Crystal & Space group & Method & Result & measured \\
\hline
InS$_2$ & C2/m & optB86b-vdW & D$_{calc}$ 4.55 g/cm^3; DOS(E$_F$) 0.429 per eV per atom & - \\
Na2Ba3Ca5B6N12 & P2/m & r2SCAN & D$_{calc}$ 3.55 g/cm^3; formation energy ΔE$_{cp}$ relative to the most competing phases -13 meV per atom; atomization energy per atom 5.30 eV per atom & - \\
CuBe$_2$AlTe$_4$ & I$\bar{4}$ & r²SCAN+rVV10 & D$_{calc}$ 5.20 g/cm^3; formation energy ΔE$_{cp}$ relative to the most competing phases 10 meV per atom; atomization energy per atom 3.61 eV per atom & - \\
CsLiMg4(BF4)10 & P-1 & r2SCAN & D$_{calc}$ 2.08 g/cm^3; formation energy ΔE$_{cp}$ relative to the most competing phases 5 meV per atom; atomization energy per atom 5.17 eV per atom & - \\
Sc5Zr3N8 & R-3m & r²SCAN+rVV10 & D$_{calc}$ 5.49 g/cm^3; formation energy ΔE$_{cp}$ relative to the most competing phases 3 meV per atom; atomization energy per atom 7.05 eV per atom; DOS(E$_F$) 0.21 per eV per atom & - \\
HfGe$_2$N$_4$ & P4$_1$22 & r2SCAN & D$_{calc}$ 8.11 g/cm^3; formation energy ΔE$_{cp}$ relative to the most competing phases 203 meV per atom; atomization energy per atom 5.28 eV per atom & - \\
Mg$_9$Zn$_2$As$_4$Te$_5$ & I$\bar{4}$m2 & r²SCAN+rVV10 & D$_{calc}$ 3.87 g/cm^3; formation energy ΔE$_{cp}$ relative to the most competing phases 59 meV per atom; atomization energy per atom 2.98 eV per atom & - \\
Sc$_2$Al$_2$Si$_2$C$_5$ & R$\bar{3}$m & r2SCAN & D$_{calc}$ 3.47 g/cm^3; formation energy ΔE$_{cp}$ relative to the most competing phases 94 meV per atom; atomization energy per atom 6.09 eV per atom & - \\
KMnS$_2$ & C2/c & r2SCAN & D$_{calc}$ 2.44 g/cm^3; formation energy ΔE$_{cp}$ relative to the most competing phases 42 meV per atom; atomization energy per atom 3.63 eV per atom & - \\
Mg$_{11}$As$_4$Se$_5$ & I$\bar{4}$m2 & r2SCAN & D$_{calc}$ 3.19 g/cm^3; formation energy ΔE$_{cp}$ relative to the most competing phases 34 meV per atom; atomization energy per atom 3.25 eV per atom & - \\
HfSn$_2$O$_6$ & Pmma & r2SCAN & D$_{calc}$ 7.71 g/cm^3; formation energy ΔE$_{cp}$ relative to the most competing phases 16 meV per atom; atomization energy per atom 5.82 eV per atom & - \\
Cs$_2$Sr$_3$Ti$_4$O$_{11}$F$_2$ & Amm2 & r²SCAN+rVV10 & D$_{calc}$ 5.18 g/cm^3; formation energy ΔE$_{cp}$ relative to the most competing phases 17 meV per atom; atomization energy per atom 6.12 eV per atom & - \\
ordered Hf$_{0.5}$Ti$_{0.5}$O$_2$ & I4$_1$/a & r2SCAN & D$_{calc}$ 7.57 g/cm^3; formation energy ΔE$_{cp}$ relative to the most competing phases 19 meV per atom; atomization energy per atom 7.28 eV per atom & Hf0.5Ti0.5O2 (Pbcn): density 7.21 g/cm³ \\
LiCu$_4$Cd$_{10}$Ga$_5$S$_{20}$ & P2 & r2SCAN & D$_{calc}$ 4.49 g/cm^3; formation energy ΔE$_{cp}$ relative to the most competing phases 24 meV per atom; atomization energy per atom 3.30 eV per atom & - \\
Mo$_3$OTe$_3$ & R$\bar{3}$ & r2SCAN & D$_{calc}$ 6.70 g/cm^3; atomization energy per atom 4.31 eV per atom & - \\
Cs$_2$Cd$_6$S$_7$ & P$\bar{4}$2$_1$m & r²SCAN+rVV10 & D$_{calc}$ 4.80 g/cm^3; atomization energy per atom 3.01 eV per atom & - \\